Computed values

bare Cu(111), reaction [C4H9S]* + Cu(hfac)2 → hfac* + [C4H9S]Cu(hfac) (Cu(hfac)2 = bis(hexafluoroacetylacetonato)copper) at a full inhibitor layer of butanethiol (bound by BuSH → C4H9S* + ½ H2; 6.1 per nm²), less one molecule per cell,, 1.48 nm² cell, gas at 10 Pa
functional: transition-state theory on r²SCAN+rVV10
remark: not checked against measurements; a surface atom is drawn up, over an unknown barrier; from a constrained structure, not a true saddle; the adsorbed precursor is ionized, so this holds only at about one per cell; with estimated vibrations
Arrhenius activation energy of the reaction from the adsorbed state at 250 °C: 2.41 eV
log10 of the forward prefactor in s⁻¹ at 250 °C, with the adsorbed state as the initial state: 14.0
common logarithm of the forward reaction rate coefficient (per second, from the adsorbed state) at 250 °C: -9.2